Task: estimate the r²SCAN result for Y2Rh3PtSi4 (P-4m2).
Answer: Vzz(Y) 3.66 ×10²¹ V/m² and quadrupole asymmetry parameter for yttrium 0.08

Q: What does r²SCAN+rVV10 give for K2GeBr4 (Fdd2)?
A: The bromine 4p band centre (filled states only, valence band top at zero) is -1.61 eV.

Q: What does r²SCAN give for IrRu₂Hf₃ (No. 123)?
A: The elastic constant C11 is 318 GPa, the elastic constant C12 is 177 GPa, the elastic constant C13 is 138 GPa, the elastic constant C33 is 367 GPa, the elastic constant C44 is 82.3 GPa and the elastic constant C66 is 86.5 GPa.

Task: estimate the r²SCAN+U+rVV10 result for Mn₂CdTl₃Cl₉ (No. 164).
Answer: net magnetic moment μ 0.00 μ_B/atom

Q: What does r²SCAN+U give for Cu₂Tm₂O₅ (No. 33)?
A: The antiferromagnetic ordering temperature in the absence of 4f moments is 24 K, the MFA critical temperature neglecting the 4f magnetic moments is 61 K, the paramagnetic Curie temperature θp with 4f moments omitted is 56 K, the magnon bandwidth is 60 meV, the maximum magnon velocity is 2.4 km s⁻¹ and the spin-wave velocity along the slowest direction is 0.80 km s⁻¹.

Q: What does r²SCAN+rVV10 give for Hg₂TlLiS₄ (No. 121)?
A: The me* (∥ ab) is 0.14 m0 and the effective electron mass in the c direction is 0.16 m0.

Task: estimate the r²SCAN result for Sc₂S₃O₁₂ (No. 167).
Answer: conduction-band density-of-states effective mass 15 m0, NC (300 K) 1.5e+21 per cm³, energy separation between the two lowest conduction bands 0.00 eV, hole effective mass 3.7 m0, hole DOS effective mass 3.5 m0 and NV (300 K) 1.6e+20 per cm³

Task: estimate the r²SCAN result for Np₂MnNa₂S₆ (No. 12).
Answer: average Na Bader charge 0.87 e, average Mn Bader charge 1.29 e, average Np Bader charge 2.05 e and average S Bader charge -1.19 e

Q: What does r²SCAN give for Pt₂NiMg₈ (No. 71)?
A: The D(EF) is 0.32 per eV per atom.

Q: What does HSE give for KSe₂Br₄ (No. 1)?
A: The calculated E_gap is 2.59 eV.

Task: estimate the r²SCAN result for Sc3PtC (Pm-3m).
Answer: unscreened Drude plasma frequency ħω_p 2.73 eV, lowest-energy plasmon 7.78 eV, solar absorptivity of the opaque material 50 %, visible light transmittance of a 10 nm film 32 % and average imaginary part of the interband relative permittivity (800–2500 nm) 26

Task: estimate the r²SCAN result for BiCu₂Sc₅ (No. 140).
Answer: magnitude of CQ(Bi) 135 MHz and highest Bi NQR frequency 22.5 MHz

Task: estimate the r²SCAN result for AlNbB (No. 63).
Answer: nearest-neighbour B–B distance 1.79 angstrom, nearest-neighbour Nb–B distance 2.41 angstrom and nearest-neighbour Al–B distance 2.49 angstrom

Q: What does r²SCAN give for TiMnGa5 (P4/mmm)?
A: The max. atomic-sphere spin moment ms is 2.73 μ_B.

Task: estimate the r²SCAN+rVV10 result for C16H17NO5S (P-1).
Answer: hole mass 7° off [11̄0] 4.4 m0 and hole mass 10° off [110] 20 m0

Q: What does r²SCAN give for Ti₄AlN₂S (No. 187)?
A: The interband part of Im ε(ω) at a photon energy of 0.5 eV is 44, the interband part of Im ε(ω) at a photon energy of 0.75 eV is 40, the interband part of Im ε(ω) at a photon energy of 1 eV is 37, the interband part of Im ε(ω) at a photon energy of 1.25 eV is 25, the interband part of Im ε(ω) at a photon energy of 1.5 eV is 24 and the interband part of Im ε(ω) at a photon energy of 2 eV is 20.